* Cu₅Mn₄SmSi₄ [#140]: DFT-PBE enthalpy of formation -0.25 eV atom⁻¹
* FeB-type TiSi: DFT-PBEsol (remark: doubtful: it includes the strain energy of another functional's geometry) enthalpy of formation -0.84 eV atom⁻¹; vs measured: formation enthalpy = -39.2 kcal/mol (298 K)
* Ge3C [R3m]: MACE-MPA-0 (machine-learned potential) enthalpy of formation 0.46 eV atom⁻¹
* Nb₃TaP₄ [#25]: PET-MAD-S 1.6 (machine-learned potential) enthalpy of formation -1.08 eV atom⁻¹
* V₂Ti₇Li₂O₁₉ [#12]: PBE+U enthalpy of formation -3.19 eV atom⁻¹
* W2MoReS8 [P-6m2]: PBE+D3(BJ) enthalpy of formation -0.81 eV atom⁻¹
* SnTiSr₂O₆ [#123]: DFT-PBE (remark: doubtful: it includes the strain energy of another functional's geometry) enthalpy of formation -2.63 eV atom⁻¹
* NbGaBi [Cc]: PET-OMat-S (machine-learned potential) enthalpy of formation 0.01 eV atom⁻¹
* Mg6FeNiO8 [Fm-3m]: DFT-PBE (remark: not the ground state; doubtful) enthalpy of formation -2.20 eV atom⁻¹
* AlAuCdSe₄ [#160]: DFT-PBEsol enthalpy of formation -0.30 eV atom⁻¹
* Li2TaNbS6 [R-3]: DFT-PBE (remark: doubtful: it includes the strain energy of another functional's geometry) enthalpy of formation -0.95 eV atom⁻¹
* SnPbAs₂ [#160]: DFT-r2SCAN (remark: doubtful: it includes the strain energy of another functional's geometry) enthalpy of formation -0.04 eV atom⁻¹